First-principles data

Q: What does RPBE ΔSCF on r²SCAN+rVV10 geometries give for a surface Ir atom (bonded to 9 Ir, and to O of the adsorbate; 0.1 Å above the adsorbate-free surface's top heavy atom) beside the adsorbed product of the step MoO2Cl* → MoO2* + Cl* (earlier: MoO2Cl2 dissociates at its bond to Cl) on adsorbate-free Ir (111) facet (adsorbate coverage of 0.98 per nm²) (remark: its lab check passed, but had no case like this; the product may have lower forms)?
A: The Ir 4f7/2 binding energy (referenced to the Fermi level, calibrated to one measured line) is 60.71 eV and the Ir 4f7/2 core-level shift with respect to the substrate line is -0.09 eV.